{"formula": "F-covered GaN(0001) having three F atoms for each four uppermost Ga, at an adsorbed HF coverage of 5.7 nm⁻²", "case": "1.05 nm² slab cell", "xc": "r2SCAN+rVV10", "remark": "a rebuilt layer, which a real surface needn't reach; from a provisional projection; the polar slab has an unscreened field", "mean ICOHP of the F–Ga bonds of added F with 1 Ga and 1 H neighbors [eV]": -4.76, "mean ICOBI(F–Ga) bond order, added F bonded to 1 Ga and 1 H": 0.41, "mean F-H ICOHP for added F bonded to 1 Ga and 1 H [eV]": -5.73, "average F–H bond order (ICOBI) for added F coordinated to 1 Ga and 1 H": 0.40}